{"compound": "ordered Cd0.5Hg0.5Se0.5Te0.5", "space_group": "P3m1", "system": "-0.5% uniaxial strain along [0001]", "method": "Stillinger-Weber (force field)", "mean atomic volume [Å^3/atom]": 30.6}